Computed values

The Ge–N complex (Ge(La)–N(O)) in hexagonal lanthanum(III) oxide (#164) (charge +3, spin 1/2, on the O site with 4 La at a mean 2.39 Å, about C1 symmetry, nucleus: La with 6 O at 2.29 to 2.76 Å and 1 N at 2.71 Å, 2.71 Å from the atom with the most spin) was studied in r²SCAN on HSE06 geometries (remark: the isotropic part lacks core polarization), where its isotropic ¹³⁹La hyperfine coupling a equals -3.88 MHz and its axial ¹³⁹La hyperfine coupling b (A∥ = a + 2b) equals 4.35 MHz.